Simulation summary

PBEsol predicts that AsAu₃H₃La₃Sb₂ [No. 146] has an enthalpy of formation of -0.80 eV/atom. PET-OMAD-S (machine-learned potential) predicts that Cd₃S₂Se [No. 71] has an enthalpy of formation of -0.51 eV/atom. r2SCAN predicts that LiLuPtSn [F-43m] has an enthalpy of formation of -0.98 eV/atom. PBEsol predicts that AuSr₄Zn [No. 123] has an enthalpy of formation of -0.21 eV/atom. HSE06 gives BaO₃PtSr [No. 12] an enthalpy of formation of -2.08 eV/atom. r2SCAN predicts that ordered PbGe₀.₅Si₀.₅S₄ [No. 12] has an enthalpy of formation of -0.09 eV/atom. SCAN predicts that Zr2CSb [P63/mmc] (remark: doubtful: it includes the strain energy of another functional's geometry) has an enthalpy of formation of -0.93 eV/atom. PBEsol gives ordered SnS₀.₃₇₅Se₀.₁₂₅Te₀.₅ [No. 166] an enthalpy of formation of -0.37 eV/atom. optB88-vdW gives BiSbSe₃ [No. 10] an enthalpy of formation of -0.33 eV/atom. PET-OMat-S+D3(BJ) (machine-learned potential) predicts that ordered Ag₂ZnSiSe₁.₅S₂.₅ [No. 1] has an enthalpy of formation of -0.47 eV/atom. rev-vdW-DF2 predicts that Sn₅SrTe₆ [No. 12] (remark: doubtful: it includes the strain energy of another functional's geometry) has an enthalpy of formation of -0.54 eV/atom. r2SCAN gives Fe₃S₄Ti₂ [No. 8] (remark: doubtful) an enthalpy of formation of -0.84 eV/atom.